DFT results

When Al1 Be4 Mn1 (space group F-43m, No. 216) is calculated with the RPA on the volume (on r2SCAN's orbitals), the volume by the RPA is 9.48 Å³ per atom.